Simulation summary

At the DFT-LDA level, ScZrZn₂ (Fm-3m, cubic) shows a volume of 17 Å³/atom.
At the r²SCAN+D4 level, Cs3Ag2Cl2Br3 (I4/mmm) shows a calculated band gap of 2.7 eV.
According to GGA-PBEsol, Cs₂N₃I (P4/mbm, tetragonal) (remark: doubtful) has a hole mass (harmonic mean over directions) of 1.383 m_e.
At the SevenNet-l3i5+D3(BJ) (machine-learned potential) level, MgThI₆ (P-31m, trigonal) shows an energy of formation of -1.4 eV/atom.
According to r²SCAN, SrEuCu₂As₂ (P-3m1, trigonal) has a lowest optical phonon at the zone centre (negative if imaginary) of 83.16 cm⁻¹.
At the PET-OMat-S (machine-learned potential) level, Ga₅P₃Sb₂ (I-4m2, tetragonal) shows a bulk modulus of 59 GPa.
At the GGA-PBEsol level, ScAgSiSn (Pmmm, orthorhombic) shows a density of states within about 0.2 eV of the Fermi level of 0.433 states/eV per atom, a mean Fermi velocity of 6.644 10⁵ m/s, a shear modulus (Hill average) of 34.48 GPa, a Young's modulus (Hill average) of 91.94 GPa, a Drude plasma energy (mean over directions) of 6.195 eV and a resistivity times mean free path, ρλ (mean over directions) of 10.53 10⁻¹⁶ Ω m².
According to PBEsol+D3(BJ), Ba5Bi2OS (P4/mmm) (remark: doubtful: it includes the strain energy of another functional's geometry) has an energy of formation of -1.6 eV/atom.